With r2SCAN+rVV10, we obtain for PrYbSe3 (Cmcm) (at 600 K) a force from third-order IFCs as % of that from second-order IFCs at classical thermal displacements of 26, a 4ph percentage of the scattering rate of heat-carrying modes of 21 and a percent of lattice heat conduction due to interband phonon tunneling of 13.